r2SCAN meta-GGA gives CInNiRh2 [P4/mmm, No. 123] an average volume per atom of 12.9 Å^3/atom. r2SCAN meta-GGA gives Ag2Co2La7 [Cmmm, No. 65] an average volume per atom of 29.8 Å^3/atom. r2SCAN+rVV10 gives Na4Te8UY3 [R-3m, No. 166] an average volume per atom of 31.5 Å^3/atom. r2SCAN meta-GGA predicts that AlCuMn2 [P4mm, No. 99] has an average volume per atom of 13.5 Å^3/atom. r2SCAN meta-GGA predicts that Ga5RhZr [P4/mmm, No. 123] has an average volume per atom of 16.8 Å^3/atom. r2SCAN meta-GGA gives Ca2In9Y [P4/mmm, No. 123] an average volume per atom of 25.3 Å^3/atom. r2SCAN meta-GGA predicts that CsF6LiTh [P312, No. 149] has an average volume per atom of 20.8 Å^3/atom. r2SCAN meta-GGA gives Ag8CaZn4 [I4/mmm, No. 139] an average volume per atom of 17.4 Å^3/atom. r2SCAN meta-GGA predicts that MnPt6Sc5 [Immm, No. 71] has an average volume per atom of 17.3 Å^3/atom. r2SCAN meta-GGA gives CsLiO4Se [P31c, No. 159] an average volume per atom of 17.9 Å^3/atom. r2SCAN+rVV10 predicts that AgCl8Ga2Na [P-3, No. 147] has an average volume per atom of 25.9 Å^3/atom. r2SCAN meta-GGA gives GaZnZr [P-6m2, No. 187] an average volume per atom of 17.1 Å^3/atom.